[HSE06 with spin-orbit coupling] ThP₂ (thorium phosphide) (Pnma): signed inversion gap at the HSE06 level (positive if normal, negative if inverted) = -0.09 eV, bandgap calculated using HSE06 with SOC = 0.00 eV, topologically nontrivial band gap calculated with HSE06 = 0.00 eV